{"formula": "Sc3GaO6", "sg": "R3", "case": "+0.5% equibiaxial strain in (0001)", "xc": "optB88-vdW", "theoretical band gap [eV]": 4.17}
{"formula": "ZnCuPb2O4", "sg": "P4/mmm", "case": "fixed Pb2CuCdO4 cell", "xc": "rev-vdW-DF2", "density of states within about 0.2 eV of the Fermi level [states/eV per atom]": 0.099}
{"formula": "NbHfO4", "sg": "Pc", "xc": "MACE-MPA-0 (machine-learned potential)", "bulk modulus [GPa]": 218}
{"formula": "Fe2Pt2PdNi3", "sg": "Pmm2", "case": "-4.5% uniaxial strain along [001]", "xc": "r2SCAN meta-GGA", "density of states within about 0.2 eV of the Fermi level [states/eV per atom]": 0.612, "spin polarisation near the Fermi level [%]": -53.52, "largest spin moment on one atom [μB]": 3.365}
{"formula": "Cu3Ag3Sb2", "sg": "Pmm2", "xc": "revPBE", "density of states within about 0.2 eV of the Fermi level [states/eV per atom]": 0.283}
{"formula": "ZrVN2", "sg": "P-3m1", "xc": "GGA-PBEsol", "elastic constant C12 [GPa]": 85.99, "elastic constant C13 [GPa]": 217.7, "elastic constant C33 [GPa]": 586.0, "elastic constant C44 [GPa]": 177.5, "largest spin moment on one atom [μB]": 0.136, "Poisson's ratio (Hill average)": 0.243}
{"formula": "HfMg2SiO6", "sg": "R3", "case": "fixed Mg2TiSiO6 cell", "xc": "MACE-MPA-0 (machine-learned potential)", "bulk modulus [GPa]": 188}
{"formula": "La2Co2GaAs", "sg": "Imm2", "xc": "SevenNet-0 (machine-learned potential)", "remark": "doubtful: it relaxed to a cell whose proportions differ from the given one's by over 8%", "energy of formation [eV per atom]": -0.64}